First-principles data

r2SCAN meta-GGA run on amorphous indium gallium zinc oxide with an atomic ratio of In:Ga:Zn = 5:1:6, O atom (bonded to 2 In and 1 Ga; 3.77 Å from the defect) at an O vacancy with one H 2.6 Å away (charge -1; as H on metal; the missing O was bonded to 2 In and 2 Zn; the metals nearest to the vacant site are In at 1.6 Å, In at 1.9 Å, Zn at 2.6 Å, Zn at 2.7 Å and Zn at 2.9 Å) (remark: not checked against measurements; a learned potential made the glass; it may ionize in a larger cell; metals trap two of the electrons, and in HSE06 such forms are almost never as stable as charge +1; without the cell's charged background, about 0.2 eV higher per unit of positive charge; with the core hole its sign may differ) finished: ΔE_B(O 1s, initial state) with respect to the pristine-film O average = -0.02 eV, O 1s binding energy shift in the initial-state approximation, relative to the same atom without the defect = -0.07 eV